Simulation summary

| Formula | Space group | System | Method | Atomic volume [Å^3/atom] |
|---|---|---|---|---|
| Zr5Ir3Au7 | I4mm | - | r2SCAN meta-GGA | 18.1 |
| Rh2AcGe | Cmcm | NM calculation | r2SCAN meta-GGA | 21.2 |